First-principles data

With r2SCAN, we obtain for ordered AgAl0.5Ga0.5Se2 (Ama2) (remark: doubtful: it includes the strain energy of another functional's geometry) an E − E(I-4 ordering) of 86.18 meV/atom. With r2SCAN, we obtain for B2 RuAl (Pm-3m) (+2% biaxial strain in the (111) plane) a frequency of the lowest Γ-point optical mode (negative values denote imaginary frequencies) of 291.8 cm-1. Calculations on GeBi4Te7 (P-3m1) with rev-vdW-DF2 yield a volume of 33.4 Å^3/atom. With r2SCAN, we obtain for HfMoS3 (P21/m) an electronic DOS in a window of about ±0.2 eV centered on the Fermi energy of 0.263 states/eV per atom. Calculations on GeSn2S3Se3 (Cm) with optB88-vdW (remark: doubtful) yield an electron effective mass of 0.34 mₑ. With WC, we obtain for InNbO4 (indium niobium oxide) (Cmmm) (on the lattice of BiNbO4) a computed band gap Eg of 1.48 eV. With PBEsol, we obtain for ordered Mg0.25Cd0.25Hg0.5S (Pmm2) a volume of 24.7 Å^3/atom. With PET-OMat-S (machine-learned potential), we obtain for ordered In0.5Al0.5N (P3m1) (at 6 GPa) (remark: without LO-TO splitting) an ω_max(Γ) of 731 cm-1. Calculations on ordered Zr0.5Ti0.5Si (Pmmn) (at 8 GPa) with PBEsol yield an electronic DOS in a window of about ±0.2 eV centered on the Fermi energy of 0.383 states/eV per atom. With MACE-MPA-0 (machine-learned potential), we obtain for FeCoPt2 intermetallic (Cmmm) a formation enthalpy of -0.16 eV/atom. With HSE06, we obtain for a 2D sheet of ordered W0.5Mo0.5O3 (remark: doubtful) a valence band maximum below the vacuum level of 9.29 eV. Calculations on AgCu2Sn (Pmm2) (-2.25% uniaxial strain along [001]) with PBEsol yield a maximum first-shell bond length around silver of 2.946 angstrom and an avg. transverse strain εT of 0.841 %.